formula; case; theory; remark; removal energy (at the easiest site found, with any ligands taken from the surface) [eV]
dimer-reconstructed Si(100)-(2×1) surface, each dimer atom capped by one H, after uptake of 1.7 HF nm⁻²; removal of one surface atom as SiF2(g), 1.18 nm² surface cell; rev-vdW-DF2//r2SCAN+rVV10; "not checked against measurements; a rebuilt layer, which a real surface needn't reach; an upper bound"; 2.96